Q: What does DFT-PBEsol give for Au$_8$SiGe$_3$S$_{12}$ (space group P1)?
A: The cell volume per atom is 22.9 Å3/atom.